Computed values

monoclinic AlZn₂AgS₃O (Cm, No. 8) by LDA → AgZn₂AlS₄–AgZn₂AlO₄ mixing energy (I4̄2m endmembers as reference) 38.48 meV per atom